When NaSbHf<sub>2</sub>O<sub>6</sub> in I-42m, tetragonal is calculated with MACE-MPA-0 (machine-learned potential), the ΔE<sub>f</sub> is -2.72 eV/atom.
When YBa2NbO6 in P4/mmm is calculated with DFT (PBEsol), the ΔE<sub>f</sub> is -3.09 eV/atom.
When In<sub>3</sub>PAs<sub>2</sub> in Imm2, orthorhombic is calculated with DFT-LDA, the ΔE<sub>f</sub> is -0.21 eV/atom.
When AgGaSeTe in Fmmm, orthorhombic is calculated with DFT (PBEsol), the ΔE<sub>f</sub> is -0.16 eV/atom.
When MoFeSn in P6<sub>3</sub>/mmc, hexagonal is calculated with PET-OMat-S (machine-learned potential), the ΔE<sub>f</sub> is 0.25 eV/atom.
When Na<sub>2</sub>Co<sub>3</sub>P<sub>2</sub>Cl<sub>2</sub> in C2/c, monoclinic is calculated with PET-OMat-S (machine-learned potential), the ΔE<sub>f</sub> is -0.47 eV/atom.
We ran PET-OMAD-S (machine-learned potential) on K<sub>5</sub>SCl<sub>3</sub> in P-62m, hexagonal and found that its ΔE<sub>f</sub> is -1.48 eV/atom.
We ran DFT (PBE) on ordered Mg<sub>0.8</sub>Cd<sub>0.2</sub>S in R3m, rhombohedral and found that its ΔE<sub>f</sub> is -1.26 eV/atom.
When Li2ZnSnS4 in I-42m is calculated with MACE-MPA-0 (machine-learned potential), the ΔE<sub>f</sub> is -0.90 eV/atom.
We ran DFT (PBEsol) on Li4PbN2 in I4_1/amd and found that its ΔE<sub>f</sub> is -0.16 eV/atom.
When Na<sub>2</sub>Sb<sub>2</sub>O<sub>3</sub>S<sub>3</sub> in R3, rhombohedral is calculated with DFT (PBE), the ΔE<sub>f</sub> is -0.79 eV/atom.
When ordered RuPdGe<sub>0.5</sub>Si<sub>1.5</sub> in Pm, monoclinic is calculated with DFT (PBE), the ΔE<sub>f</sub> is -0.50 eV/atom.
We ran DFT (PBE) on Ba<sub>2</sub>LaFeO<sub>6</sub> in Fm-3m, cubic and found that its ΔE<sub>f</sub> is -2.40 eV/atom.
As measured, Ti3Al (P63/mmc) has a formation enthalpy of -0.26222 eV/atom (from fcc Al and alpha-Ti). We ran revTPSS on Ti<sub>3</sub>Al (trititanium aluminide) in I4/mmm, tetragonal (remark: doubtful: it includes the strain energy of another functional's geometry) and found that its ΔE<sub>f</sub> is -0.26 eV/atom.
When ordered TiS<sub>0.5</sub>Se<sub>0.75</sub>Te<sub>0.75</sub> in P3m1, trigonal is calculated with r²SCAN+rVV10+SOC (remark: doubtful: it includes the strain energy of another functional's geometry), the ΔE<sub>f</sub> is -1.05 eV/atom.
We ran MACE-MPA-0 (machine-learned potential) on InCu<sub>7</sub>O<sub>4</sub> in C2/m, monoclinic and found that its ΔE<sub>f</sub> is -0.51 eV/atom.
We ran r²SCAN+rVV10 on ordered Sn<sub>0.5</sub>Ge<sub>0.5</sub>Se<sub>2</sub> in P-3m1, trigonal (remark: doubtful: it includes the strain energy of another functional's geometry) and found that its ΔE<sub>f</sub> is -0.29 eV/atom.
When In<sub>3</sub>Cu<sub>5</sub>O<sub>4</sub> in C2/m, monoclinic is calculated with DFT (PBE), the ΔE<sub>f</sub> is -0.47 eV/atom.
When WSeTe in P-3m1, trigonal (P-3m1 configuration, 0% heteroatomic pairs) is calculated with DFT-LDA (remark: doubtful: it includes the strain energy of another functional's geometry), the ΔE<sub>f</sub> is -0.31 eV/atom.
We ran PW91 on In<sub>2</sub>NP in P3m1, trigonal (remark: doubtful: it includes the strain energy of another functional's geometry) and found that its ΔE<sub>f</sub> is 0.01 eV/atom.
We ran rev-vdW-DF2 on NbW<sub>3</sub>S<sub>7</sub>Se in P3m1, trigonal and found that its ΔE<sub>f</sub> is -0.97 eV/atom.
Measurements on NiTe (P63/mmc) find a formation enthalpy of -35.6 kJ/mol (hexagonal, 298 K). We ran optB88-vdW on NiAs-type nickel monotelluride and found that its ΔE<sub>f</sub> is -0.17 eV/atom.
When a 2D slab of V<sub>3</sub>SSe<sub>2</sub>Te<sub>3</sub> is calculated with rev-vdW-DF2, the ΔE<sub>f</sub> is -0.53 eV/atom.
We ran SCAN on HfMnPb2Si2 in C2/m (remark: doubtful: it includes the strain energy of another functional's geometry) and found that its ΔE<sub>f</sub> is 0.18 eV/atom.